Calculated properties

When C12H10CoKN10 in C2/c is calculated with hybrid DFT (HSE06), the calculated least direct gap is 5.91 eV and the calculated band gap with spin-orbit coupling is 5.86 eV.

We ran r²SCAN+rVV10 on C17H10F4N2 in P-1 and found that its calculated least direct gap is 2.25 eV.

When KAgIrF6 in P312 is calculated with hybrid DFT (HSE06), the calculated least direct gap is 2.12 eV.

When TlYMo2O8 in P-3m1 is calculated with hybrid DFT (HSE06), the calculated least direct gap is 5.07 eV, the calculated band gap with spin-orbit coupling is 5.03 eV and the calculated least direct gap with spin-orbit coupling is 5.03 eV.

We ran hybrid DFT (HSE06) on C7H9ClN4O in P-1 and found that its calculated least direct gap is 4.27 eV and its calculated band gap with spin-orbit coupling is 4.20 eV.

When CoGeOSe in Pca2_1 is calculated with hybrid DFT (HSE06), the calculated least direct gap is 2.02 eV.

We ran hybrid DFT (HSE06) on FrCl5 in C2/m and found that its calculated least direct gap is 3.53 eV, its calculated band gap with spin-orbit coupling is 3.50 eV and its calculated least direct gap with spin-orbit coupling is 3.52 eV.

We ran hybrid DFT (HSE06) on CaIn2SnCl6 in R3 and found that its calculated least direct gap is 3.68 eV, its calculated band gap with spin-orbit coupling is 3.64 eV and its calculated least direct gap with spin-orbit coupling is 3.64 eV.

We ran hybrid DFT (HSE06) on Li3VO4·8H2O in P1 and found that its calculated least direct gap is 5.77 eV and its calculated band gap with spin-orbit coupling is 5.77 eV.

We ran r²SCAN+rVV10 on C20H16F8I4O4 in P-1 and found that its calculated least direct gap is 3.44 eV and its calculated band gap with spin-orbit coupling is 3.34 eV.

When RbBi(SeO4)2 in P-3 is calculated with hybrid DFT (HSE06), the calculated least direct gap is 4.89 eV, the calculated band gap with spin-orbit coupling is 4.29 eV and the calculated least direct gap with spin-orbit coupling is 4.36 eV.

We ran hybrid DFT (HSE06) on PbUCl6 in P-31c and found that its calculated least direct gap is 3.13 eV.